First-principles data

With r2SCAN+rVV10, we obtain for N_O in Ni2SiO4 spinel (1 out of 16) a computed max. energy gap near EF of 1.097 eV and a computed energy gap between occupied and unoccupied states of 0.000 eV. With DFT-PBEsol, we obtain for a (11-20) film of TiMoC (approximately 8 Å thick) an a-axis lattice constant of 5.038 Å, a cell parameter along the b axis of 5.228 Å, a mean nearest-neighbour distance of 2.039 Å and a distance between the outermost atomic planes of 6.089 Å. Calculations on Al substituting for Ga in Sc4RhPd2Ga (R-3m) (1 in 4) with hybrid DFT (HSE06) yield a D(E) averaged from about 0.4 eV below to about 0.4 eV above EF of 0.431 states/eV per atom. With MACE-MPA-0 (machine-learned potential), we obtain for PtNi3 (R-3m, #166) a bulk elastic modulus of 213 GPa. Calculations on As_O in β-BeO (1 out of 16) with DFT-PBEsol yield a cell spin magnetic moment of 1 Bohr magnetons and a max. atomic spin moment ms of 0.249 Bohr magnetons. With HSE06+D3(BJ), we obtain for He_i[0] in InSbCl6 (P312, #149) (24-atom simulation cell, with respect to the elemental phases) (remark: doubtful: it includes the strain energy of another functional's geometry) an energy of formation of 0.2 eV. With RS-DDH, we obtain for S_I (site 1 of 3) in CsBe2I5 (C2, #5) (1 out of 20) a computed max. energy gap near EF of 3.795 eV, a computed energy gap between occupied and unoccupied states of 2.296 eV, a cell spin magnetic moment of 1 Bohr magnetons and a max. atomic spin moment ms of 0.460 Bohr magnetons. With hybrid DFT (HSE06), we obtain for the (11-20) face of Y4PdCu2Zn (R-3m, #166) (12.2 Å slab) (remark: doubtful: it includes the strain energy of another functional's geometry) a specific surface energy of 1.1 J m⁻².